formula & symmetry & system & functional & remark & defect formation enthalpy ΔH$_f$ [eV] \\
\hline
Ca2Pt3PdGe4 & P-4m2 & neutral Ca vacancy, 30-atom cell, from the pure elements & PBEsol & doubtful: it relaxed to a cell whose proportions differ from the given one's by over 8% & 3.60 \\
GaAl$_2$BAs$_4$ & Pmm2, No. 25 & neutral antisite arsenic on the aluminum sublattice (As$_\text{Al}$), supercell size: 64 atoms, reference: pure elements & r2SCAN & - & 2.91 \\
In4NP2As & Pm & neutral As-on-N antisite, 32-atom cell, from the pure elements & SOGGA11 & doubtful: it includes the strain energy of another functional's geometry & -1.90 \\
La$_8$PtGe$_5$ & I$\bar{4}$, No. 82 & neutral germanium vacancy (V$_\text{Ge}$) (site 2 of 2), supercell size: 28 atoms, reference: pure elements & SevenNet-0 (machine-learned potential) & - & 2.10 \\
YScFe$_2$CGe$_2$ & Cm, No. 8 & neutral native yttrium interstitial (Y$_\text{i}$), supercell size: 28 atoms, reference: pure elements & PBEsol & - & 4.00 \\
Si$_3$Ge$_2$Sn & Pm, No. 6 & neutral germanium vacancy (V$_\text{Ge}$) (next to 1 Si and 3 Sn), supercell size: 24 atoms, reference: pure elements & r²SCAN+SOC & doubtful: it includes the strain energy of another functional's geometry & 1.56 \\
Sc$_6$In$_2$N & Fm$\bar{3}$m, No. 225 & neutral native indium interstitial (In$_\text{i}$), supercell size: 36 atoms, reference: pure elements & r2SCAN & - & 2.86 \\
Ho$_3$CuSiS$_7$ & P6$_3$, No. 173 & neutral sulfur vacancy (V$_\text{S}$) (site 1 of 3), supercell size: 24 atoms, reference: pure elements & PBEsol & - & 2.62 \\